Crystal & System & Theory & Remark & Result \\
\hline
freestanding (111)-oriented monoclinic ZrO2 (P21/c) thin film with a thickness of 5 cation layers & adsorbate density 1 NH3/49 Å² on each face & r2SCAN+rVV10 & not checked against measurements & cation layer 1–2 spacing change vs. bulk (layer 1 at surface, avg. of both sides) 0.0 %; cation layer 2–3 spacing change vs. bulk (layer 1 at surface, avg. of both sides) 0.3 % \\
unsupported (011) nanosheet comprising 8 cationic layers of orthorhombic Pca21-Hf0.5Zr0.5O2 & polar axis along c, alternating Hf and Zr planes, 3 NH3 adsorbed per 37 Å² surface cell on each side & r2SCAN+rVV10 & not checked against measurements & relaxation of the metal-layer spacing d_1,2 compared with the bulk crystal (first layer on the positive side of the polarization) -15.4 %; relaxation of the metal-layer spacing d_2,3 compared with the bulk crystal (first layer on the positive side of the polarization) 8.6 %; relaxation of the metal-layer spacing d_3,4 compared with the bulk crystal (first layer on the positive side of the polarization) -2.6 %; relaxation of the metal-layer spacing d_4,5 compared with the bulk crystal (first layer on the positive side of the polarization) 4.0 %; relaxation of the metal-layer spacing d_5,6 compared with the bulk crystal (first layer on the positive side of the polarization) -2.7 %; relaxation of the metal-layer spacing d_6,7 compared with the bulk crystal (first layer on the positive side of the polarization) 3.2 % \\
unsupported (100) nanosheet comprising 12 cationic layers of orthorhombic Pca21-HfO2 & polar axis along c, clean surfaces & r2SCAN+rVV10 & this method missed its lab check & cation layer 1–2 spacing change vs. bulk (layer 1 at surface, avg. of both sides) 1.3 %; cation layer 2–3 spacing change vs. bulk (layer 1 at surface, avg. of both sides) 0.8 %; cation layer 3–4 spacing change vs. bulk (layer 1 at surface, avg. of both sides) 0.3 %; cation layer 4–5 spacing change vs. bulk (layer 1 at surface, avg. of both sides) 0.1 %; cation layer 5–6 spacing change vs. bulk (layer 1 at surface, avg. of both sides) 0.1 %; cation layer 6–7 spacing change vs. bulk (layer 1 at surface, avg. of both sides) 0.1 % \\